Compound, Space group, Case, Method, Remark, Result
gaseous W(CO)3(PH3), -, name: tricarbonyl(phosphine)tungsten, binary-encounter-Bethe (BEB) theory on G0W0 levels//ωB97X-D3(BJ), not checked against measurements, electron collisional ionisation rate coefficient in a Maxwellian plasma with kT_e = 2 eV 1.6e-15 m³/s; electron collisional ionisation rate coefficient in a Maxwellian plasma with kT_e = 3 eV 8.4e-15 m³/s; electron collisional ionisation rate coefficient in a Maxwellian plasma with kT_e = 5 eV 3.9e-14 m³/s; electron collisional ionisation rate coefficient in a Maxwellian plasma with kT_e = 10 eV 1.7e-13 m³/s
reaction Rh(C2H4)2Cp(g) + 5 NH3(g) → Rh(s) + 2 C2H4(g) + 5 HCN(g) + 15/2 H2(g), -, -, CCSD(T) with measured sublimation enthalpies, -, enthalpy of reaction at 298 K 7.99 eV
Al(CH3)3Cl* + Cu* → Al(CH3)2Cl* + Cu(CH3)* on θ-CuAl2(101) with mixed Al/Cu termination, -, -, optB88-vdW//rev-vdW-DF2, this method puts whole depositions too far uphill, "reaction energy relative to isolated adsorbed species, without coadsorbate interactions -0.39 eV"
"slab model of the monoclinic HfO2 (-111) surface (P21/c, free-standing, 6 cation layers)", -, "with 2 H2O taken up on each face, doped with 2 N for O and 1 O vacancy per 44 Å² cell, dopants in the outermost cation layer", r2SCAN+rVV10, not checked against measurements, dopant-induced mean bond-vector change of cation layer 1 (layers counted from the face near the dopants) 0.33 Å; dopant-induced mean bond-vector change of cation layer 2 (layers counted from the face near the dopants) 0.05 Å; dopant-induced mean bond-vector change of cation layer 3 (layers counted from the face near the dopants) 0.01 Å; dopant-induced mean bond-vector change of cation layer 4 (layers counted from the face near the dopants) 0.00 Å; dopant-induced mean bond-vector change of cation layer 5 (layers counted from the face near the dopants) 0.00 Å; dopant-induced mean bond-vector change of cation layer 6 (layers counted from the face near the dopants) 0.00 Å
zirconium disilicide, "Cmcm, #63", Cu in an interstitial position (Cu_i), DFT (r2SCAN), not checked against measurements, E_sol(Cu) vs. bulk Cu 0.58 eV
zero-bias MIM junction of FE Hf0.5Zr0.5O2(111) (Pca2_1) with Ru(0001) on both sides, -, "6 cation planes thick, ordered alloy, hcp Ru strained to fit the film, abrupt single-domain model, polarization counted from cubic fluorite, with Nb in place of the metal of the electrode's first plane at its top interface, polarized away from the top interface, planes counted from the interface that the polarization points away from", r2SCAN+rVV10, not checked against measurements, mean net Bader charge on the cations of cation layer 1 2.46 e; mean net Bader charge on the cations of cation layer 2 2.67 e; mean net Bader charge on the cations of cation layer 3 2.67 e; mean net Bader charge on the cations of cation layer 4 2.67 e; mean net Bader charge on the cations of cation layer 5 2.67 e; mean net Bader charge on the cations of cation layer 6 2.50 e
gallium nitride, -, "complex formed by Li replacing Ga and Mn replacing Ga (Li_Ga–Mn_Ga), charge 0, Cs symmetry, local vibrational mode: the highest of 7, mostly of atoms other than the defect's Li", DFT (r2SCAN), -, isotopic shift in harmonic frequency on replacing ¹⁴N with ¹⁵N at a site 2.21 Å from the defect's Li -16.9 1/cm
sapphire (Al2O3), -, "Bi dopant on an Al site, charge -1, spin 1/2, about C3 symmetry, nucleus: Bi with 3 O at 2.14 Å, part of the defect and with the most spin", PBEsol on HSE06 geometries, -, ∫(ρ↑ − ρ↓) dV over the atom's Voronoi cell 0.452 electrons
zinc selenide, -, "Si replacing Zn (Si_Zn), charge state +2", DFT-PBEsol, -, isotropic on-site force constant of Si 12.7 eV/Å²
bare ruthenium (0001) substrate, -, "gain peak (mostly the C-O stretch of O bonded to C and Ru; the lower in wavenumber of 2 such) in the infrared difference spectrum (after less before, reacting groups only, field normal to the surface, 20 cm-1 line width) of the step W(CO)6 → W(CO)5* + CO*, computational cell 1.0 nm² in area", r2SCAN+rVV10, not checked against measurements; the product may have lower forms, ΔI_IR gained per cell (equal-height single line) 2.8 km/mol
MgZn7Se8, F-43m, "Ga on Mg's site, an ordered alloy", DD-RSH-CAM, a charge may not be stable; this method missed its lab check, trap level E_t − E_v (-1/+1) 3.16 eV; trap depth E_c − E_t (-1/+1) 0.04 eV
reaction Ni(dmap)2* → Ni(CH3N(CH3)CH2C(CH3)O)(dmap)* + H* on Ni/Si-terminated NiSi(111) precovered with 2.6 H per nm², -, "1.54 nm² cell, dmap: 1-dimethylamino-2-propoxide", rev-vdW-DF2, "this method missed its lab check on clean surfaces' barriers; the layer rearranges into a higher form than its reference, and a lower one may exist", "forward barrier E_a,fwd, referenced to the adsorbed reactant 1.76 eV; transition-state energy referenced to the vapor-phase reactant -2.23 eV"
Ga7AlAs8, "F-43m, #216", "Y replacing Al (Y_Al), ordered alloy", r2SCAN with HSE06 band edges, -, only thermodynamically stable charge state 0.00 e
amorphous InZnO_x (In/Zn = 1/2), -, "In atom (bonded to 4 O; to 5 O without the defect; 2.41 Å from the defect) at an O vacancy holding two H (charge 0; as two H on metals; the missing O was bonded to 2 In and 1 Zn; nearest metals Zn at 1.8 Å, In at 1.9 Å, In at 2.4 Å, In at 3.1 Å and Zn at 3.6 Å)", LAK on r2SCAN geometries, "such values missed their lab check, which had only other elements; a learned potential made the glass", C_Q(¹¹⁵In) 187 MHz
cubic diamond (carbon), -, "complex formed by a substitutional Be impurity and a substitutional Mg impurity (Be_C–Mg_C), most stable configuration of each charge state", hybrid DFT (HSE06), -, "ΔV_rel (q = -2, E_F = E_V) 11.2 Å^3; defect relaxation volume in charge state -2 at E_F = E_CBM 9.5 Å^3; dΔE_f/dε for (001) in-plane biaxial strain (positive in tension), q = -2, ε_F = 0 at the VBM -581 meV/%; rate of change of the formation energy with uniaxial-stress tensile strain along [110], q = -2, Fermi energy at the valence band edge, lowest value over orientations -367 meV/%; upper limit over orientations of the formation energy vs. tensile strain slope, uniaxial stress along [110], charge -2, Fermi energy at the valence band edge -208 meV/%"
"GaInSSe2 monolayer (α-In2Se3 type, Se-Ga-S-In-Se bottom to top)", -, "reversed form (fourfold metal on top), relaxed cell, vs. polar form with fourfold metal at bottom", DFT (LDA), not checked against measurements, energy difference ΔE with respect to the polar phase 475.75 meV per 5-atom cell
amorphous InZnO_x (In/Zn = 5/1), -, "O atom (bonded to 3 In; 3.75 Å from the defect) at an O vacancy holding two H (charge +2; as one H on metal and a hydroxyl; the missing O was bonded to 3 In; nearest metals In at 1.9 Å, In at 2.2 Å, In at 2.7 Å, In at 3.1 Å and In at 3.3 Å)", DFT (r2SCAN), "not checked against measurements; a learned potential made the glass; without the cell's charged background, about 0.2 eV higher per unit of positive charge; with the core hole its sign may differ", "O 1s binding energy shift without final-state effects, relative to the O average in the defect-free film -0.56 eV; initial-state O 1s core-level shift (CLS) from the same atom's binding energy in the pristine structure 0.01 eV"
gaseous Ni(EtCp)(HCOO), -, -, PW6B95-D3(BJ)//ωB97X-D3(BJ), "the singlet is spin-contaminated, so the true gap may be twice this", ΔE(triplet → singlet) 23.8 kJ/mol
AlN(0001) with a 3:4 ratio of adsorbed F to top-layer Al, -, "Cl atom (in ClH2Si; bonded to Si, and to Al of the surface) of reacted SiH2Cl2 (split into ClH2Si (on Al and F) and Cl (on Al)), surface coverage 1.00 nm⁻²", r2SCAN on r2SCAN+rVV10 geometries, the slab has an unscreened polarization field; other products may be lower, "atoms-in-molecules (AIM) charge on Cl in the ground state -0.74 e; Cl Bader charge (core-hole state, incl. hole charge) -0.01 e; Bader electrons gained by the adsorbate upon core-hole creation (overestimates the charge transfer) 0.16"
"dmap release from adsorbed Al(dmap)(CH3)2, Al(dmap)(CH3)2* → Al(CH3)2* + dmap*, on Al-terminated Ni2Al3(10-11)", -, dmap: 1-dimethylamino-2-propoxide, optB88-vdW//rev-vdW-DF2, "the same calculation in rev-vdW-DF2 missed its lab check; the barrier may be too low, as DFT didn't follow the whole path; DFT didn't follow the whole path", "forward barrier E_a,fwd, referenced to the adsorbed reactant 0.51 eV; transition-state energy referenced to the vapor-phase reactant -1.18 eV"
one F atom on free-standing monolayer h-BN with a four-atom hole (one B and its three neighbours), -, -, r2SCAN+rVV10, "not checked against measurements; roughly relaxed, and needn't be a minimum or a saddle", "total energy referenced to the isolated atom, held at the widest channel's constriction -1.31 eV"
HfO2/SiO2 on Si0.75Ge0.25(001) strained to Si, -, Hf atom (bonded to 5 O at 1.89 to 2.19 Å; 2.8 Å into the amorphous HfO2 from the SiO2/HfO2 interface nearest the channel's lower face) in a stack, PBEsol ΔSCF on HSE06 geometries, atoms' shifts narrowly missed their lab check; one small model of the interface; the alloy is an ordered stand-in; a final state kept from drawing electrons into an empty level; the frozen core made Hf's shifts 21% too large in test molecules, "Hf 4f core-electron binding energy shift (ΔCEBE), with the a-HfO2 interior average set to zero -0.05 eV; initial-state Hf 4f core-level shift with respect to the average line position inside the a-HfO2 -0.17 eV; final-state term of ΔE_B(Hf 4f) relative to the mean line inside the a-HfO2 0.12 eV"
amorphous In-Ga-Zn oxide (In:Ga:Zn = 3:1:2), -, "O atom (bonded to 2 In, 1 Ga and 1 Zn; 2.67 Å from the defect) at interstitial H (charge -1; as H on metal; nearest metals In at 1.8 Å, Zn at 2.0 Å, Ga at 2.7 Å, In at 2.8 Å and Zn at 2.9 Å)", DFT (r2SCAN), such values missed their lab check; a learned potential made the glass; usually not the lowest form at this charge; includes a lasting rearrangement of the glass, ¹⁷O quadrupole coupling constant (C_Q) -3.23 MHz; EFG tensor asymmetry 0.87
SiH3SiHSiH3 on Mo3Si(110) with Si termination and an F precoverage of 14.8 per nm², -, slab area 1.35 × 10⁻¹⁴ cm² per cell, rev-vdW-DF2, this method missed its lab check on clean surfaces; the surface itself rearranges; the layer rearranges into a lower form than its reference; may include a further rebuilding of the surface, formation energy w.r.t. SiH4(g) + H2(g) 0.11 eV
clean TiN(100), -, "C atom (bonded to H and 2 C; one of 3 alike) of intact adsorbed MgCp2, surface coverage 0.86 nm⁻²", r2SCAN on r2SCAN+rVV10 geometries, "partly dissociated, with a bond stretched by over 18%", "atoms-in-molecules (AIM) charge on C in the ground state -0.04 e; C Bader charge (core-hole state, incl. hole charge) -1.24 e; Bader electrons gained by the adsorbate upon core-hole creation (overestimates the charge transfer) 0.63; difference between the highest and lowest initial-state C 1s shifts of like atoms 0.23 eV"
a bilayer of WSiGeN4 (N-Ge-N-W-N-Si-N from the bottom) on WSiGeN4 (N-Si-N-W-N-Ge-N from the bottom) sliding from AbBcBbA BaAcAaB to AbBcBbA CbBaBbC stacking, -, "sites lettered from the bottom, anions in capitals", DFT (LDA), not checked against measurements, a (fixed at the monolayer value) 2.932 Å; sliding barrier (out of AbBcBbA BaAcAaB stacking) 37.91 meV per unit cell; sliding barrier per area (out of AbBcBbA BaAcAaB stacking) 5.090 meV/Å²; sliding barrier (out of AbBcBbA CbBaBbC stacking) 0.65 meV per unit cell; peak interlayer shear stress (out of AbBcBbA BaAcAaB stacking) 1076 MPa
"amorphous multicomponent oxide with In, Ga and Zn cations in a mole ratio of 3:2:1", -, "Ga atom (bonded to 4 O; to 5 O without the defect; 3.34 Å from the defect) at an O vacancy (charge 0; the missing O was bonded to 1 In, 1 Ga and 1 Zn; nearest metals Zn at 2.1 Å, In at 2.3 Å, Ga at 2.5 Å, Ga at 2.6 Å and Zn at 3.2 Å)", HSE06 on r2SCAN geometries, such values missed their lab check; a learned potential made the glass, NQCC C_Q for Ga-71 -32.1 MHz
iridium monosilicide, "Pnma, #62", Cu in an interstitial position (Cu_i), optB86b-vdW on r2SCAN geometries, not checked against measurements, E_sol(Cu) vs. bulk Cu 1.53 eV
the aqueous cleavage of the Ge-Ge bond of GeH2(GeH3)-GeH3 (a cluster model of germanium) by water, -, "2 further explicit waters, in pure water, direct path with no adduct", PBE0-D3(BJ)/SMD//B3LYP-D4, this method missed its lab check; the change with temperature is unreliable; ωB97M-V's barriers for Ge and SiGe are far above those from measured etch rates, log10 of the Eyring rate constant per bond (s⁻¹) in pure water at 80 °C -14.2; log10 of the Eyring rate constant per bond (s⁻¹) in pure water at 160 °C -10.7
gaseous BCl3(PH3), -, name: trichloro(phosphine)boron, binary-encounter-Bethe (BEB) theory on Hartree-Fock orbitals with an ωB97M-V threshold, this method missed its lab check, peak value of the total electron ionisation cross-section Q_ion 15.5 Å²
gaseous Zr(OMe)4(PH3)⁻, -, "doublet, anion of: tetramethoxo(phosphine)zirconium", ωB97X-D3(BJ), the ion is at best metastable, energy of zero-point vibrations 5.136 eV
beta-ZrF4 (100), -, "ligand transfer F* + B(CH3)3 → CH3* + BF(CH3)2, which hands CH3 to a top Zr atom (originally bonded to 6 F), periodic surface cell, 1.54 nm² in area", r2SCAN+rVV10, -, "difference in zero-point energy between the transition state and the adsorbed state (TS minus adsorbed) 0.02 eV; zero-point correction to the apparent activation barrier, measured from the separated reactants 0.07 eV; zero-point vibrational energy correction to the adsorption energy before reaction 0.05 eV; zero-point energy correction to the reaction energy, from separated reactants to separated products -0.04 eV"